| formula | space group | case | functional | remark | result |
|---|---|---|---|---|---|
| SrAl₂PtPb | I4mm, tetragonal | - | GGA-PBEsol | - | lowest zone-center optical phonon frequency (negative if imaginary) 59.09 cm-1 |
| Ga₄Te₂SeS | R3m, rhombohedral | - | HSE06+D3 | - | lowest zone-center optical phonon frequency (negative if imaginary) 16.71 cm-1 |
| Ba₃InO | Pm3̄m, cubic | - | GGA-PBEsol | - | lowest zone-center optical phonon frequency (negative if imaginary) 36.61 cm-1 |
| V₂PtGa | P4/mmm, tetragonal | - | MACE-MPA-0 (machine-learned potential) | - | lowest zone-center optical phonon frequency (negative if imaginary) 91.06 cm-1 |
| WRu₅Al₄ | P4/mmm, tetragonal | - | GGA-PBEsol | - | lowest zone-center optical phonon frequency (negative if imaginary) 73.73 cm-1 |
| OsSb₄ | C222₁, orthorhombic | - | GGA-PBEsol | - | lowest zone-center optical phonon frequency (negative if imaginary) 61.99 cm-1 |
| AuCN | P6mm, hexagonal | - | optB86b-vdW | - | lowest zone-center optical phonon frequency (negative if imaginary) 223.3 cm-1 |
| BaSrGaGe | Amm2, orthorhombic | - | GGA-PBEsol | - | lowest zone-center optical phonon frequency (negative if imaginary) 76.86 cm-1 |
| Na₄AgCl₅ | R3̄m, rhombohedral | - | PBEsol+D3 | - | lowest zone-center optical phonon frequency (negative if imaginary) 55.12 cm-1 |
| Mg4ScAg | P4/mmm | - | HSE | - | lowest zone-center optical phonon frequency (negative if imaginary) 83.49 cm-1 |
| IrAg₂Cu₃ | P2/m, monoclinic | - | SevenNet-l3i5 (machine-learned potential) | - | lowest zone-center optical phonon frequency (negative if imaginary) 41.93 cm-1 |
| Ba₂TcH₇ | Cm, monoclinic | [001]–[010] shear strain: +4.5% | GGA-PBEsol | doubtful: the cell may not be fully relaxed | lowest zone-center optical phonon frequency (negative if imaginary) 59.62 cm-1 |
| Hf₂AlC MAX phase | P6₃/mmc, hexagonal | cell parameters taken from Hf₂GaC | r²SCAN | - | lowest zone-center optical phonon frequency (negative if imaginary) 58.87 cm-1 |
| K₃LuBr₆ | C2/m, monoclinic | cell parameters taken from K₃LaBr₆ | r²SCAN | - | lowest zone-center optical phonon frequency (negative if imaginary) 16.23 cm-1; mean electronic dielectric constant ε_∞ 2.541; zero-frequency electronic refractive index (directional average) 1.594 |
| Ga₃AlP₃N | Pmm2, orthorhombic | - | GGA-PBEsol | - | lowest zone-center optical phonon frequency (negative if imaginary) 91.05 cm-1 |
| Hf₄C₂SiSn | P6̄m2, hexagonal | - | GGA-PBEsol | - | lowest zone-center optical phonon frequency (negative if imaginary) 59.45 cm-1; phonon resistivity ρ_ph perpendicular to c at T = 300 K 16.50 micro-ohm cm; ρ_c (phonon-limited, 300 K) 38.93 micro-ohm cm; λ_ep 0.326; electronic mean free path ℓ at 300 K 10.04 nm |
| GeSi₆C | P3m1, trigonal | - | GFN1-xTB (tight binding) | - | lowest zone-center optical phonon frequency (negative if imaginary) 42.76 cm-1 |
| CaHOF | R3m, rhombohedral | +1.6% equibiaxial strain in (0001) | GGA-PBEsol | - | lowest zone-center optical phonon frequency (negative if imaginary) 220.6 cm-1; mean electronic dielectric constant ε_∞ 2.308; zero-frequency electronic refractive index (directional average) 1.519 |
| In2GaN3 | P-3m1 | at 15 GPa | r²SCAN | - | lowest zone-center optical phonon frequency (negative if imaginary) 126.1 cm-1; average lattice thermal conductivity at 300 K 13.16 W m-1 K-1; κ_L perpendicular to c at 300 K 12.37 W m-1 K-1; lattice thermal conductivity in the c direction at 300 K 14.72 W m-1 K-1; isotopically pure lattice thermal conductivity κ_pure at 300 K, averaged over x, y and z 13.21 W m-1 K-1 |
| ZrFe₂Si₂ | I4/mmm, tetragonal | cell parameters taken from GdFe₂Si₂ | SevenNet-l3i5 (machine-learned potential) | - | lowest zone-center optical phonon frequency (negative if imaginary) -25.28 cm-1 |
| In₂GaAlSb₃As | P1, triclinic | -1% equibiaxial strain in (001) | r²SCAN | - | lowest zone-center optical phonon frequency (negative if imaginary) 51.22 cm-1 |
| BaS₂ | Immm, orthorhombic | +1.2% equibiaxial strain in (010) | GAM | - | lowest zone-center optical phonon frequency (negative if imaginary) 88.03 cm-1 |
| Co₂GaAl | Fm3̄m, cubic | - | SOGGA | - | lowest zone-center optical phonon frequency (negative if imaginary) 235.2 cm-1 |
| GaAlBi2 | R3m | - | vdW-DF | - | lowest zone-center optical phonon frequency (negative if imaginary) 29.15 cm-1 |